Simulation summary

When the Al_Si substitutional defect at the (101) twin boundary in C54-type TiSi2 (area per solute 0.80 nm², axis convention a < b < c) is calculated with RPBE (remark: not checked against measurements), the E_seg,min (from a substitutional site in bulk TiSi2, negative if bound) is -0.24 eV.